Calculated properties

La2Pd4CuGa3 [#115] / PET-OMat-S (machine-learned potential) / formation energy per atom: -0.74 eV/atom